Formula & Case & Theory & Shortest distance from the molecule's S to the surface's Mo [Å] & Shortest distance from the molecule's C to the surface's Mo [Å] & Elongation of the molecule's most stretched C-C bond on adsorption [%] & Net Bader charge of the adsorbed molecule [e] \\
\hline
Mo(110) (clean surface) & benzenethiol adsorbed, in-plane cell area 1.12 nm² & r2SCAN+rVV10 & 2.43 & 2.19 & 5 & -1.35 \\